Computed values

Compound	Space group	Case	Functional	Remark	Result
In5N4P(11-20) surface	R3m, No. 160	film 5.4 angstroms in thickness	DFT (PBEsol)	-	surface energy σ 1.1 J m⁻²
Y9Al3S2O	P-3m1, No. 164	-	DFT (PBEsol)	-	bulk modulus K 78 GPa
TiTaN	P3m1, No. 156	-	DFT (r2SCAN)	-	a-axis lattice constant 3.027 Å; cell length c 4.836 Å
Hg3ZnS2Se2	Pmm2, No. 25	I-on-S substitution (I_S) (next to 4 Hg), 1 out of 8	hybrid DFT (HSE06)	doubtful	substitution energy E_sub 0.6 eV
W3Se5Te	Cm, No. 8	-	rev-vdW-DF2	-	E_f -0.5 eV/atom
SrLa2ZrO6	R3	neutral La vacancy (site 1 of 2), 70-atom cell, from the pure elements	DFT (PBEsol)	-	defect formation enthalpy ΔH_f 12.0 eV
Ti3Ga2N	P4132	(001) surface, 10.2 Å film	DFT (PBEsol)	-	DOS near E_F (about ±0.2 eV) 0.761 states/eV per atom
VRuRhZn(110) surface	F-43m, No. 216	film 8.4 angstroms in thickness	DFT (PBEsol)	-	calculated energy band gap 0.0 eV
In5Se8	I-4m2, No. 119	neutral In-on-Se antisite defect (In_Se) (3-fold site), 26-atom supercell, Se-rich conditions	hybrid DFT (HSE06)	doubtful: it includes the strain energy of another functional's geometry	defect formation enthalpy ΔH_f 0.3 eV
LiCu2TaSeS3	Cm, No. 8	-	DFT (PBEsol)	-	bulk modulus K 25 GPa
CoPtNi2Si5	P3m1, No. 156	-	DFT (PBEsol)	-	E_f -0.5 eV/atom
CaGa2SiN4	I-42m, No. 121	neutral N self-interstitial (N_i), 32-atom supercell	DFT (r2SCAN)	-	total spin moment per cell 1 Bohr magnetons; largest local magnetic moment (spin contribution) 0.351 Bohr magnetons
PtPd3Te8	C2/m, No. 12	-	OFR2	doubtful: it includes the strain energy of another functional's geometry	E_f -0.4 eV/atom
VSn(10-11) surface	P6/mmm, No. 191	film 7.6 angstroms in thickness	SCAN+rVV10	-	work function Φ 4.6 eV
Mn4NiAuN2	P-6m2, No. 187	-	DFT (PBEsol)	-	bulk modulus K 220 GPa
Mg4In2N	I4_1/amd, No. 141	neutral N vacancy (V_N), 28-atom supercell	DFT (PBEsol)	-	DOS near E_F (about ±0.4 eV) 0.261 states/eV per atom
TaW2Mo	Immm, No. 71	-	PET-OMat-S (machine-learned potential)	-	lowest zone-center optical phonon frequency (negative if imaginary) 146.3 cm^-1
Rh14CuAl	P4/mmm, No. 123	neutral Al-on-Rh antisite defect (Al_Rh) (site 3 of 5), 32-atom supercell	DFT (r2SCAN)	-	DOS near E_F (about ±0.4 eV) 1.180 states/eV per atom
In2GaAl3Sb6	Pm	As substituting for Sb (site 4 of 6), 1 in 24	hybrid DFT (HSE06)	-	calculated largest energy gap near the Fermi level 1.144 eV; calculated electronic gap between occupied and empty levels 1.144 eV
GeSiO4(010) surface	Cmmm, No. 65	film 15.3 angstroms in thickness	rigid-ion Morse (force field)	-	surface energy σ 1.9 J m⁻²
SrLa2	P-3m1, No. 164	-	SevenNet-0 (machine-learned potential)	-	bulk modulus K 21 GPa
Hf5MnFe4	P4/mmm	(110) surface, 6.6 Å film	DFT (PBEsol)	-	work function Φ 4.3 eV
Hf2Zr2NbN5	I4mm	(110) surface, 4.5 Å film	MACE-MPA-0 (machine-learned potential)	-	surface energy σ 1.3 J m⁻²
Al5As4Sb	C2/m	-	AM05	-	DOS near E_F (about ±0.4 eV) 0.333 states/eV per atom
Ti5VAlC3	R3m	neutral Al-on-V antisite, 40-atom cell	DFT (r2SCAN)	-	DOS near E_F (about ±0.4 eV) 0.464 states/eV per atom; spin polarization ratio near the Fermi energy -0.15 %
Sc2CoAl4Ge2(100) surface	I4/mmm, No. 139	film 8.0 angstroms in thickness	DFT (r2SCAN)	-	DOS near E_F (about ±0.2 eV) 0.583 states/eV per atom
HfZrIr6	P4/mmm, No. 123	Ti-on-Zr substitution (Ti_Zr), 1 out of 4	PET-MAD-S 1.6 (machine-learned potential)	-	substitution energy E_sub 0.2 eV
LaMn2Al2C	P4/mmm, No. 123	neutral Al-on-Mn antisite defect (Al_Mn), 24 atoms per supercell, pure elements as reference	PET-OMat-S (machine-learned potential)	-	defect formation enthalpy ΔH_f 1.1 eV
SrFeO2Cl	C2/m	(110) surface, 10.8 Å film	r²SCAN+rVV10	not the ground state	EA 3.7 eV
Ir5Sn7	I4mm	Co substituting for Ir (9-fold site), 1 in 15	DFT (PBEsol)	-	DOS near E_F (about ±0.4 eV) 0.395 states/eV per atom
BaMg2AgSi	I4mm	(100) surface, 6.8 Å film	r²SCAN+SOC	-	surface energy σ 0.9 J m⁻²
Ti3B4	C2/m	Al substituting for B (3-fold site), 1 in 20	DFT (PBEsol)	-	DOS near E_F (about ±0.4 eV) 0.402 states/eV per atom